- CsCl-type CdLu, r2SCAN-optimized geometry: PBEsol mean Fermi velocity 5.54 ×10⁵ m/s
- B2Ru5Ta3 [P4/mbm], r2SCAN-optimized geometry: r2SCAN with spin–orbit coupling mean Fermi velocity 5.65 ×10⁵ m/s
- B2Co3Zr [R-3m], r2SCAN-optimized geometry: r2SCAN with spin–orbit coupling mean Fermi velocity 3.52 ×10⁵ m/s
- MnP-type tungsten phosphide [Pnma], r2SCAN cell and atomic positions, with c > a > b: PBEsol mean Fermi velocity 4.50 ×10⁵ m/s
- Ag5RbSe3 [P4/nbm], r2SCAN-optimized geometry: LAK (remark: its Fermi surface is small, so slight doping could change this greatly) mean Fermi velocity 3.56 ×10⁵ m/s
- GeNi2P [Pbcm], r2SCAN-optimized geometry, lattice parameters a > b > c: r²SCAN mean Fermi velocity 6.26 ×10⁵ m/s
- BaSiZn [P63/mmc], r2SCAN-optimized geometry: r²SCAN mean Fermi velocity 4.96 ×10⁵ m/s
- Li2PtH2 [Immm], r2SCAN structure, axes a < b < c: r2SCAN with spin–orbit coupling mean Fermi velocity 10.3 ×10⁵ m/s
- P2Sc3 [Pnma], r2SCAN cell and atomic positions, with c > a > b: PBEsol mean Fermi velocity 2.18 ×10⁵ m/s
- δ-gallium, r2SCAN-optimized geometry: HSE06 mean Fermi velocity 11.1 ×10⁵ m/s
- Zr4Al3 [P6/mmm], r2SCAN structure: PBEsol mean Fermi velocity 4.97 ×10⁵ m/s
- B1 titanium carbide, r2SCAN-optimized geometry: r²SCAN mean Fermi velocity 6.95 ×10⁵ m/s
- GaNi2 [P63/mmc], r2SCAN-optimized geometry: r2SCAN with spin–orbit coupling (remark: the lattice has imaginary phonons at 295 K in one or more functionals) mean Fermi velocity 4.98 ×10⁵ m/s
- tetragonal tungsten disilicide [I4/mmm], r2SCAN-optimized geometry: HSE06 mean Fermi velocity 8.69 ×10⁵ m/s
- D022-TiGa3 [I4/mmm], r2SCAN structure: r²SCAN mean Fermi velocity 6.80 ×10⁵ m/s
- rhodium silicide (RhSi) [P21/c], r²SCAN geometry, a < b < c setting: r²SCAN mean Fermi velocity 3.90 ×10⁵ m/s
- CaIn2Ni [Cmcm], DFT-r2SCAN optimised structure, a0 < c0 < b0: PBEsol mean Fermi velocity 6.16 ×10⁵ m/s
- LaOsSi3 [I4mm], r2SCAN-optimized geometry: LAK mean Fermi velocity 6.19 ×10⁵ m/s
- SrAu2Al2 [P4/nmm], r2SCAN structure: r²SCAN mean Fermi velocity 7.08 ×10⁵ m/s
- Ca2GaPd2 [C2/c], relaxed using the r2SCAN functional, b the shortest axis and a the longest: LAK mean Fermi velocity 6.25 ×10⁵ m/s
- LaRhSn [P-62m], r2SCAN-optimized geometry: HSE06 mean Fermi velocity 3.76 ×10⁵ m/s
- AuGa [Pnma], r2SCAN cell and atomic positions, with c > a > b: LAK mean Fermi velocity 11.5 ×10⁵ m/s
- Heusler LuNi2Sn, r2SCAN-optimized geometry: LAK mean Fermi velocity 4.22 ×10⁵ m/s
- B2Ir5Sc2Si [P4/mbm], r2SCAN-optimized geometry: r²SCAN mean Fermi velocity 5.17 ×10⁵ m/s